We ran r²SCAN on diffusion of the Co self-interstitial along the Σ5 (310)[001] symmetric tilt grain boundary in fluorite CoSi2 (remark: not checked against measurements) and found that its segregation energy from the same defect in bulk CoSi2 (negative if bound) is -0.19 eV.

We ran PBEsol on wurtzite Al0.75Sc0.25N doped with 8.33% Ga on the cation sites ((0001) film, +1% biaxial strain, one Al32Sc12Ga4N48 SQS, lowest-barrier unconstrained switching path found, 48 f.u.) (remark: not checked against measurements) and found that its switching barrier is 67.5 meV per formula unit.

When vacancies created by randomly removing Al atoms in orthorhombic Al6Re [Cmcm] (Al-site fraction 7%, overall site fraction 6.1/100, no phonons, direction-averaged) is calculated with r²SCAN + Kubo-Greenwood on PBEsol geometries (remark: not checked against measurements; the perfect host distorts too; many defects may have changed form on relaxing; not fully relaxed), the residual resistivity is 145 μΩ cm and the residual resistivity per defect concentration is 24 μΩ cm per % of sites.

We ran r²SCAN+rVV10 on wurtzite Al0.67Sc0.33N with La on 16.7% of the cation sites (stress-free, one quasi-random Al24Sc16La8N48 cell) and found that its mean Born effective charge of N (perpendicular to c) is -3.02 e and its mean Born effective charge of N (along c) is -3.13 e.